Calculated properties

When BaSrICl3 in R3m is calculated with DFT-r2SCAN, the directional harmonic mean hole mass ⟨1/mh*⟩⁻¹ is 2.094 m_e and the highest phonon frequency at q = 0 for the cell used in the calculation is 189.2 cm^-1.
When In2NSb in P3m1 (on the lattice of In2NAs) is calculated with GAM, the electronic DOS in a window of about ±0.4 eV centered on the Fermi energy is 0.247 states/eV per atom.
We ran optB88-vdW on Ca4Se3Te in I4/mmm (remark: doubtful: it includes the strain energy of another functional's geometry) and found that its ΔEf is -2.02 eV per atom.
When AuI in C2/m, No. 12 is calculated with rev-vdW-DF2, the lowest optical-branch frequency at the BZ center (negative for an imaginary mode) is 31.41 cm^-1.
When NaRbTa2S4 in P-3m1, No. 164 is calculated with DFT-HSE06, the computed E_gap is 1.22 eV.
When Sn3S4Se2 in P3m1, No. 156 is calculated with MACE-MPA-0+D3(BJ) (machine-learned potential), the lowest optical-branch frequency at the BZ center (negative for an imaginary mode) is 19.94 cm^-1.
We ran DFT-r2SCAN on Mg4Sc4ZnCu in Cmmm, No. 65 (remark: doubtful) and found that its energy of mixing ΔE_mix (reference states: Mg2Sc2Cu and Mg2Sc2Zn, both in space group I4/mmm) is 7.420 meV per atom.
We ran DFT-PBEsol on CsLiMgS2 in C2/m and found that its effective mass of electrons is 0.33 m_e.
When BaZn2GaSn in Fmm2, No. 42 is calculated with DFT (LDA), the computed E_gap is 0.00 eV.
When LiMgInO3 in Imm2, No. 44 is calculated with DFT-PBEsol, the arithmetic mean of the Voigt and Reuss shear moduli is 82.52 GPa, the E_VRH is 205.1 GPa, the Poisson's ratio (Hill) is 0.243, the longitudinal sound speed in the polycrystalline material is 6.797 km s⁻¹ and the aggregate shear-wave velocity VS is 3.961 km s⁻¹.
We ran DFT-PBEsol on Al5PAs3Sb in R3m and found that its ΔEf is -0.37 eV per atom.
We ran DFT-HSE06 on YTiN2 in R-3m (remark: without LO-TO splitting) and found that its highest phonon wavenumber at q = 0 (without LO–TO splitting) is 601 cm^-1.